Simulation summary

1. LaAlSi2 (space group P-3m1, trigonal): r2SCAN phonon-limited resistivity at 300 K 28.6 μΩ cm
2. CaMn2N2 (space group P-3m1, trigonal): r2SCAN largest atomic moment 3.45 μB, magnetisation 0.00 T
3. PbI2 (space group Pnma, orthorhombic): HSE06 calculated least direct gap 3.05 eV; vs experiment: PbI2 (hexagonal, P-3m1): band gap 2.3 eV (300 K, direct)
4. Rb2GeF6 (space group P-3m1, trigonal): HSE06, on the structure from r2SCAN electronic permittivity in HSE06 2.04
5. Li5Mg2In2Al (space group R-3m, rhombohedral), wavelength: 300, thickness: 10: PBEsol, from the optical spectrum plasma energy of the free electrons 5.63 eV
6. NiSi5P4 (space group I-4, tetragonal): r2SCAN+rVV10 net moment 0.00 μB/atom
7. BaAl2Te4 (space group P4/nbm, tetragonal): r2SCAN+rVV10 lowest optical vibration at Γ 30 cm⁻¹, highest vibration at Γ, with the longitudinal shift 367 cm⁻¹
8. Li2HfCl6 (space group C2/m, monoclinic): r2SCAN+rVV10 volume 22.3 Å³/atom
9. Ta3ReTc2 (space group P-3m1): r2SCAN phonon-limited resistivity at 300 K along the best direction in r2SCAN 3.85 μΩ cm, ratio of the highest to the lowest resistivity by direction in r2SCAN 1.01, phonon-limited resistivity at 77 K by Ziman's formula in r2SCAN 0.48 μΩ cm, rise of the phonon-limited resistivity with temperature at 300 K in r2SCAN 0.37 % per K, Drude lifetime of the electrons at 300 K in r2SCAN 47.3 fs, plasma energy in r2SCAN 5.17 eV
10. Sn2Sb2Po5 (space group P-3m1, trigonal): optB86b-vdW energy of formation -0.10 eV/atom
11. HfTiZn (space group I4mm): PBEsol logarithmic mean energy of the phonons that couple 12.8 meV, London penetration depth without defects 63 nm, coherence length without defects 136 nm, spread of the superconducting gap over the Fermi surface 35 %, product of λ and the phonons' mean square energy 186 meV²
12. NaAg3O2 (space group Ibam, orthorhombic): r2SCAN density 6.61 g/cm³, energy above competing phases -34 meV/atom, cohesive energy 3.13 eV/atom